First-principles data

| Crystal | Case | Functional | Remark | Isotropic ⁴³Ca hyperfine coupling a [MHz] | Anisotropic ⁴³Ca hyperfine constant b (A∥ = a + 2b) [MHz] |
|---|---|---|---|---|---|
| AlN | complex of a missing N atom and Ca replacing Al, charge -1, spin 1/2, about C1 symmetry, nucleus: Ca with 4 N at 2.20 to 2.95 Å, part of the defect, 2.94 Å from the atom with the most spin | PBEsol on HSE06 geometries | the isotropic part lacks core polarization | -2.04 | -3.08 |
| alpha-Al2O3 | complex of a H interstitial and Ca replacing Al, charge +2, spin 1, about C1 symmetry, nucleus: Ca with 6 O at 2.08 to 2.42 Å, part of the defect, 4.11 Å from the atom with the most spin | DD-PBE0 on HSE06 geometries | the isotropic part lacks core polarization | -13.5 | -1.55 |